Computed values

We ran GGA-PBEsol on KNb2O5 (I-4m2) (wavelength: 633, thickness: 10) and found that its contrast of the reflectance between polarisations at 633 nm is 13 points, its mean absorption of a small sphere in water from 400 to 700 nm is 4.9 μm² per μm³, its mean absorption of a small sphere in water from 700 to 1350 nm is 24.5 μm² per μm³ and its mean ε2 of the transitions between bands from 800 to 2500 nm is 6.7.
We ran GGA-PBEsol on MgPdSn (F-43m) (wavelength: 633, thickness: 10) and found that its contrast of the reflectance between polarisations at 633 nm is 0 points.